Calculated properties

Within HSE06-D3(BJ)//r²SCAN+rVV10, the reaction In (adatom) + Si (top layer) → In (top layer) + Si (adatom) (an adatom's exchange into the top layer) on bare Si(001)-(2×1) surface, biaxial strain −3.0% (slab model with a 2.22 nm² lateral cell) (remark: not checked against measurements) is found to have an energy change of the reaction of 1.41 eV. Within rev-vdW-DF2 on r²SCAN+rVV10 geometries, the reaction Si-O + H2O → Si-OH + H-O of one molecule with one Si-O bond in organosilicate glass (SiCOH) with one methyl group to three Si (modelled as Si30C10O55H30) (at one 1.62 Å bond picked as typical, with the attacked Si bonded to 4 O, and the leaving O to 2 Si at an angle of 132° to the bond) (remark: the same calculation in r2SCAN+rVV10 missed its lab check on reaction energies; the glass is a bond-switching model) is found to have an E(product) − E(empty glass) − E(free molecule) of 0.23 eV. the reaction (MeCp)* → cyclo[C(CH2)CHCHCHCH]* + H* on Si-terminated PtSi(011) (axes b < a < c) was studied in r²SCAN+rVV10//rev-vdW-DF2 (remark: not checked against measurements), where its energy of reaction with all species adsorbed separately equals -0.91 eV. Within RPBE//rev-vdW-DF2, the reaction cyclo[CCCHCHCHCH]* → cyclo[CCCCHCHCH]* + H* on Al-terminated RuAl(100) (remark: not checked against measurements) is found to have an energy of reaction with all species adsorbed separately of 0.93 eV. CH2CCHC_ads → CHCCHC_ads + H_ads on aluminum-terminated theta-phase CuAl2(001) was studied in optB88-vdW//rev-vdW-DF2 (remark: not checked against measurements; the surface itself rearranges), where its energy of reaction with all species adsorbed separately equals 0.76 eV. the reaction Ru(chd)(CO)3* → Ru(cyclo[CH2CHCHCHCHCH])(CO)3* + H* on Ru/Si-terminated CsCl-type RuSi(110) (chd: 1,3-cyclohexadiene) was studied in optB88-vdW//rev-vdW-DF2 (remark: this method puts whole depositions too far uphill), where its energy of reaction with all species adsorbed separately equals -0.96 eV. the reaction Ta(HN(CH3)2)(N(CH3)2)(NH)* → Ta(N(CH3)2)(NH)* + HN(CH3)2* on N-terminated ε-TaN(10-11) was studied in r²SCAN+rVV10//rev-vdW-DF2 (remark: this method puts whole depositions too far uphill), where its energy of reaction with all species adsorbed separately equals -0.28 eV. the reaction CH2CCCHCHC* + O* → CHCCCHCHC* + OH* on Rh(211) was studied in optB88-vdW//rev-vdW-DF2 (remark: not checked against measurements), where its energy of reaction with all species adsorbed separately equals -0.18 eV.